DFT results

Calculations on Mn₃Nb₂Sc (space group P4/mmm) (pressure: 2 GPa) with hybrid DFT (HSE06) (remark: doubtful: the run may have ended in a false, metastable or unconverged electronic or spin state; without LO-TO splitting) yield a top zone-centre optical mode of 300 1/cm.
Calculations on Ir₃Pt₃V₂ (space group P6̄m2) with DFT (r2SCAN) yield an average DOS within approximately ±0.2 eV of the Fermi level of 0.788 states/eV per atom.
With mBEEF, we obtain for SnGe4C (space group I-4m2) (at 3 GPa) an average DOS within approximately ±0.2 eV of the Fermi level of 0.164 states/eV per atom.
With MACE-MPA-0 (machine-learned potential), we obtain for NiMoNb₂ (space group P4/mmm) an elastic stiffness constant C44 of 40.71 GPa, an isotropic Poisson ratio (VRH) of 0.374, a longitudinal wave velocity of the polycrystalline aggregate of 5.339 km/s, a transverse sound velocity v_t of the polycrystalline aggregate of 2.394 km/s and a θ_D from elastic constants of 320.9 K.
With MACE-MPA-0 (machine-learned potential), we obtain for AuHf₅ (space group P4/mmm) a formation energy per atom of -0.17 eV atom⁻¹.
Calculations on Mg₃BN₃ (space group P4/mmm) (ε_biax = +3% in the (001) plane) with DFT (LDA) (remark: doubtful: the gap is so narrow that the bands may be crossed or inverted) yield a calculated electronic band gap of 0.03 eV.
With PET-OMat-S (machine-learned potential), we obtain for VCa₂O₄ (space group I4/mmm) a V/N of 12.6 Å3/atom.
With DFT-PBEsol, we obtain for Sn2TaNbO7 (space group Cm) (+3% uniaxial strain along [001]) (remark: without LO-TO splitting) a top zone-centre optical mode of 817 1/cm.
Calculations on half-Heusler CdLiSb with DFT (r2SCAN) yield a calculated electronic band gap of 0.77 eV.
Calculations on ordered Hf₁.₅Ti₀.₅CN (space group P4/mmm) with DFT (LDA) yield an average DOS within approximately ±0.2 eV of the Fermi level of 0.253 states/eV per atom.
With PET-MAD-S 1.6 (machine-learned potential), we obtain for PtNb₅ (space group C2/m) an incompressibility of 151 GPa.
With hybrid DFT (HSE06), we obtain for ordered Ba₀.₂Sr₀.₂Ca₀.₆Te (space group Cm) a calculated electronic band gap of 2.16 eV.
With DFT (r2SCAN), we obtain for Mg3Zn3S2Te4 (space group P3m1) a formation energy per atom of -0.91 eV atom⁻¹.
Calculations on Ge7Si3 (space group Imm2) with hybrid DFT (HSE06) yield a V/N of 22.0 Å3/atom.
Calculations on LuBaO₆Cl (space group P312) with TASK yield a CBM effective mass of 0.96 m_0.
Calculations on Heusler AlNi₂Mn with r²SCAN+rVV10 yield an average DOS within approximately ±0.2 eV of the Fermi level of 0.665 states/eV per atom, a ⟨v_F⟩ of 4.366 10⁵ m/s, a spin polarization near the Fermi level of -50.15 % and a maximum site-projected spin moment of 3.724 μB.
Calculations on GaIn₄Sb₃Te₃ (space group Pmm2) with DFT-PBEsol yield a transverse sound velocity v_t of the polycrystalline aggregate of 1.667 km/s and a θ_D from elastic constants of 170.6 K.
With DFT-PBEsol, we obtain for ordered K₀.₅Rb₁.₅PdH₂ (space group Amm2) (uniaxial [010] strain of -2.4%, laterally clamped) (remark: without LO-TO splitting) a top zone-centre optical mode of 1704 1/cm.
With PET-OMat-S (machine-learned potential), we obtain for AgZr6Al (space group P4/mmm) a V/N of 21.2 Å3/atom.
Calculations on NbIO4F2 (space group P1) with rVV10 yield a V/N of 15.0 Å3/atom.
With DFT-PBEsol, we obtain for TiBaF₆ (space group Fm3̄m) (remark: without LO-TO splitting) a top zone-centre optical mode of 621 1/cm.
Calculations on Mg3Rh2Cu (space group P4/mmm) with DFT-PBEsol yield an elastic stiffness constant C33 of 167.5 GPa, an elastic stiffness constant C44 of 65.54 GPa, an orientationally averaged unscreened plasma frequency of 5.258 eV, an ω_p (basal plane) of 5.080 eV, a free-carrier plasma energy in the c direction of 5.599 eV and a ρ × λ (directional average) of 12.38 10⁻¹⁶ Ω m².
With DD-RSH-CAM, we obtain for NaHgSbS4 (space group I-4) (on the lattice of NaHgPS4) a calculated minimum vertical band gap of 3.393 eV.
Calculations on Ga₄As₂BiP (space group I4̄) (ε_biax = +0.8% in the (110) plane) with GFN1-xTB (tight binding) yield a strain energy per atom of 1.012 meV per atom and a mean in-plane normal stress in the tension-positive convention of 0.753 GPa.